Calculated properties

## Nb3S2 [I4/mmm]
rev-vdW-DF2 results
density ρ: 6.65 g cm⁻³
energy relative to the most stable decomposition products: 72 meV per atom
density of states at the Fermi level: 0.42 per eV per atom